Simulation summary

When polar orthorhombic (Pca21) ZrO2 with N on 3.12% of the anion sites and compensating vacancies on 1.56% of the O sites ((001) film at -2% biaxial strain, Zr32O61N2 cell, uniform polarization reversal through the tetragonal structure) is calculated with DFT (LDA) (remark: not checked against measurements), the polarisation switching barrier is 26.0 meV per formula unit, the E_reversed − E_initial (dopants fixed in place) is 13.6 meV per formula unit and the spontaneous polarisation along c, taken as half the switched charge is 55.8 μC/cm². When S on O's site in MgO [Fm-3m] (charge +1, spin 1/2, about D2h symmetry, nucleus: Mg with 5 O at 1.95 to 2.14 Å and 1 S at 2.31 Å, 2.31 Å from the atom with the most spin, mean of 2 alike) is calculated with hybrid DFT (HSE06) (remark: the isotropic part lacks core polarization), the principal value of A(²⁵Mg) with the lowest magnitude is 1.58 MHz, the magnesium-25 hyperfine interaction along the principal axis of second-strongest coupling is 1.76 MHz and the largest-magnitude principal value of the ²⁵Mg hyperfine tensor is 1.86 MHz. When a Zn atom (bonded to 4 O; 2.91 Å from the defect) at interstitial H (charge +1; as a hydroxyl; nearest metals In at 2.6 Å, In at 2.7 Å, In at 2.7 Å, Zn at 2.9 Å and Ga at 2.9 Å) in a-InGaZnO (In:Ga:Zn = 5:1:6) is calculated with DFT (r2SCAN) (remark: not checked against measurements; a learned potential made the glass; includes a lasting rearrangement of the glass; without the cell's charged background, about 0.2 eV higher per unit of positive charge; with the core hole its sign may differ), the initial-state contribution to the Zn 1s binding energy shift from the average over Zn atoms in the defect-free film is -0.01 eV and the Zn 1s BE shift (initial state only, same atom, defective minus pristine) is 0.17 eV. When the band of the C-H stretch of CH2 bonded to Al and C (the higher in wavenumber of 2 such; one mode per cell) at the reacting site after the step O-H* + AlEt3 → O-AlEt2* + C2H6 on hydroxylated monoclinic HfO2(-111) with terminal and bridging OH densities of 2.3 and 2.3 nm⁻² respectively (1.3 nm² surface cell) is calculated with r2SCAN+rVV10 (remark: the product may have lower forms), the average length of the stretching bonds is 1.101 Å and the Cartesian interatomic force constant along the bond is 28.5 eV/Å².